First-principles data

crystal & system & method & remark & +1/0 CTL referenced to the 4H-SiC VBM [eV] & 0/-1 CTL referenced to the 4H-SiC VBM [eV] & -1/-2 CTL referenced to the 4H-SiC VBM [eV] \\
\hline
a Si dangling bond (backed by two C and one N) with B in place of the Si near the interface of nitrided SiO2 on 4H-SiC(11-20) & 0.7 Å into the 4H-SiC from interface 2 & HISS & one site in one model; one charge is only metastable; the same calculation in HSE06 missed its lab check & -0.48 & 3.83 & 4.33 \\